Simulation summary

Ti2Pd9Pt (space group P4/mmm) was studied in DFT-r2SCAN, where its average atomic basin volume of titanium from Bader analysis equals 9.5 Å^3, its average atomic basin volume of palladium from Bader analysis equals 15.8 Å^3 and its average atomic basin volume of platinum from Bader analysis equals 17.6 Å^3.